DFT results

[LDA] hexagonal zirconium nitride (P6_3/mmc, No. 194), +1% uniaxial deformation along [0001]: density of electronic states g(E) within roughly 0.2 eV on either side of the Fermi level = 0.396 states/eV per atom, mean Fermi velocity ⟨v_F⟩ = 4.576 10⁵ m/s, energy relative to the unstrained structure = 2.157 meV atom⁻¹, axial stress under uniaxial loading (tensile positive) = 5.198 GPa